With r²SCAN, we obtain for cubic Sc$_4$C$_3$ (space group I-43d) a formation energy of -0.64 eV/atom. Calculations on KTi6Bi2 (space group #123) with r²SCAN yield a volume of 23.8 Å³/atom. With r2SCAN+rVV10, we obtain for tetragonal CaCdSi$_2$As$_4$ (space group I-4) a volume of 24.1 Å³/atom. Calculations on Ti2SnO6 (space group P321) with HSE06, on the structure from r2SCAN yield an electronic permittivity in HSE06 of 5.18. Calculations on triclinic KBa$_2$CaHf$_3$TaO$_{12}$ (space group P1) with r²SCAN yield a density of 7.56 g/cm³, an energy above competing phases of 25 meV/atom and a cohesive energy of 6.85 eV/atom. Calculations on K6(O2)Br4 (space group R-3c) with r2SCAN+rVV10 yield a net magnetic moment of 0.00 μB/atom. With r²SCAN, we obtain for Ta2PtC (space group P63/mmc) a shear modulus of 80 GPa and a Young's modulus of 218 GPa. With r²SCAN, we obtain for tetragonal ScZrNb$_{13}$ (space group I4mm) (remark: the magnetic order is undecided) a net magnetic moment of 0.04 μB/atom. With r²SCAN, we obtain for rhombohedral Gd$_6$WO$_{12}$ (space group R-3) (remark: without scattering by spins) a lattice thermal conductivity along a at 300 K by the Boltzmann equation in r2SCAN of 3.64 W/(m K), a lattice thermal conductivity along b at 300 K by the Boltzmann equation in r2SCAN of 3.64 W/(m K), a lattice thermal conductivity along c at 300 K by the Boltzmann equation in r2SCAN of 4.78 W/(m K), a mean lattice thermal conductivity with one isotope of each element at 300 K by the Boltzmann equation in r2SCAN of 4.03 W/(m K) and a lattice thermal conductivity in its best direction at 300 K by the Boltzmann equation in r2SCAN of 4.78 W/(m K). With HSE06, we obtain for orthorhombic nickel(III) oxyhydroxide (space group Pnma) (temperature: 300) a share of the heat-carrying phonons' scattering that is by four-phonon collisions at 300 K by the Boltzmann equation in HSE06 of 7.2 %, a free path beyond which half of the heat is carried at 300 K by the Boltzmann equation in HSE06 of 47.0 nm and a rise in the lattice thermal conductivity in HSE06 at 300 K with one isotope of each element of 4.3 %. Calculations on tetragonal Ga$_4$Al (space group I4/m) with r²SCAN yield a density of 5.86 g/cm³, an energy above competing phases of 135 meV/atom, a cohesive energy of 2.85 eV/atom and a states at Fermi level of 0.37 per eV per atom. With r2SCAN, for the best-conducting or the mean polarisation, we obtain for MgTiON (space group P4/mmm) an energy of the lowest plasmon for the best-conducting or the mean polarisation of 2.37 eV. Calculations on the (100) surface of CsBr2Cl5 (space group P-1) with r2SCAN+rVV10 yield a surface energy of 0.19 J/m2. Calculations on orthorhombic HfTi$_2$N$_3$ (space group Immm) with r²SCAN yield a density of 8.51 g/cm³, an energy above competing phases of 32 meV/atom, a cohesive energy of 6.92 eV/atom and a states at Fermi level of 0.40 per eV per atom. Calculations on monoclinic Sc$_5$O$_7$ (space group C2/m) with r²SCAN yield a formation energy of -3.69 eV/atom. Calculations on rhombohedral Al$_2$SiO$_5$ (space group R32) (temperature: 300) with Boltzmann equation in PET-MAD, on a structure that the potential relaxed and DFT didn't yield a mean lattice thermal conductivity at 300 K by the Boltzmann equation in a learned potential of 21.08 W/(m K), a lattice thermal conductivity in its best direction at 300 K by the Boltzmann equation in a learned potential of 21.32 W/(m K), a lattice thermal conductivity in its worst direction at 300 K by the Boltzmann equation in a learned potential of 20.59 W/(m K), a ratio of the best direction's lattice thermal conductivity to the worst's at 300 K by the Boltzmann equation in a learned potential of 1.04, a mean lattice thermal conductivity with one isotope of each element at 300 K by the Boltzmann equation in a learned potential of 21.13 W/(m K) and a mean width of the phonons, as a share of their frequency, at 300 K by the Boltzmann equation in a learned potential of 0.83 %. Experiment gives Al2SiO5 (sillimanite, Pnma) a thermal conductivity of 9.09 W/(m K) (polycrystal, 298 K). Calculations on orthorhombic Zn$_2$Ga$_3$N$_4$ (space group Amm2) with r²SCAN yield a volume of 14.3 Å³/atom. Calculations on monoclinic lutetium hafnate (space group C2/m) with r²SCAN yield a volume of 15.6 Å³/atom. Calculations on CuAu-ordered GaAlN$_2$ (temperature: 300, mass of: Al, mass: 69.7) with Boltzmann equation in r2SCAN, with Al's mass set to 69.7 yield a mean lattice thermal conductivity at 300 K by the Boltzmann equation in r2SCAN, with one element's mass changed of 225.89 W/(m K), a lattice thermal conductivity in its best direction at 300 K by the Boltzmann equation in r2SCAN, with one element's mass changed of 230.98 W/(m K), a lattice thermal conductivity in its worst direction at 300 K by the Boltzmann equation in r2SCAN, with one element's mass changed of 215.72 W/(m K), a ratio of the best direction's lattice thermal conductivity to the worst's at 300 K by the Boltzmann equation in r2SCAN, with one element's mass changed of 1.07, a mean lattice thermal conductivity with one isotope of each element at 300 K by the Boltzmann equation in r2SCAN, with one element's mass changed of 284.76 W/(m K) and a mean width of the phonons, as a share of their frequency, at 300 K by the Boltzmann equation in r2SCAN, with one element's mass changed of 0.18 %. With r²SCAN, we obtain for Ta2HgC (space group P63/mmc) a density of 15.49 g/cm³, an energy above competing phases of 127 meV/atom, a cohesive energy of 6.39 eV/atom and a states at Fermi level of 0.31 per eV per atom. Calculations on monoclinic Lu$_2$O$_2$(O$_2$) (space group C2/m) (temperature: 300) with Boltzmann equation in PET-MAD, on a structure that the potential relaxed and DFT didn't yield a share of the lattice thermal conductivity that is tunnelling between modes at 300 K by the Boltzmann equation in a learned potential of 1.15 %, a share of the heat-carrying phonons' scattering that is by four-phonon collisions at 300 K by the Boltzmann equation in a learned potential of 3.7 %, a free path beyond which half of the heat is carried at 300 K by the Boltzmann equation in a learned potential of 43.9 nm, a lattice thermal conductivity along a at 300 K by the Boltzmann equation in a learned potential of 17.02 W/(m K), a lattice thermal conductivity along b at 300 K by the Boltzmann equation in a learned potential of 17.44 W/(m K) and a lattice thermal conductivity along c at 300 K by the Boltzmann equation in a learned potential of 13.32 W/(m K). With linear response in r2SCAN, we obtain for trigonal Ti$_2$Nb$_2$C$_3$Cl$_2$ (space group P-3m1) (spin-orbit: if heavy) an electron-phonon coupling λ of 0.77. With revTPSS, we obtain for orthorhombic Zr$_2$VCo$_2$ (space group Immm) a net magnetic moment of 0.00 μB/atom. Calculations on triclinic Mn$_3$ScO$_6$ (space group P1) with r²SCAN yield a formation energy of -2.46 eV/atom.